Computed values

When monoclinic Sn5PbPt3 (space group C2/c, No. 15) (element: Pb, temperature: 700, vacancies: 4) is calculated with PET-MAD, by classical dynamics (remark: an upper limit), the log10 of the Pb tracer diffusion coefficient (or its upper bound) at 700 K with 4% Pb vacancies, from MD with a universal interatomic potential is -7.80 cm²/s.